Formula, System, Functional, Remark, Result
"one H2 molecule on free-standing monolayer 1H-MoS2 with two S vacancies, one in each face and as close as they can be", -, r2SCAN+rVV10, "r2SCAN+rVV10 missed its lab check on the few such cases measured; the gas bonds to the opening on its way, and may stay there; the molecule splits and forms again on the way; the molecule can also react with the sheet", "saddle-point energy for passage through the sheet, referenced to the gas phase 0.86 eV; permeation barrier from the physisorbed state 0.93 eV"
Ge-Si bond-breaking step in wet etching of SiGe (modeled by the GeF₃-SiH₃ cluster) by liquid water, "associative route in pure H₂O, 3 explicit waters in addition to the reactants", r2SCAN-D4/SMD//B3LYP-D4, this method missed its lab check; the change with temperature is unreliable; ωB97M-V's barriers for Ge and SiGe are far above those from measured etch rates, common logarithm of the transition-state theory (TST) rate per bond per second in pure water at 80 °C -11.8; common logarithm of the transition-state theory (TST) rate per bond per second in pure water at 160 °C -8.7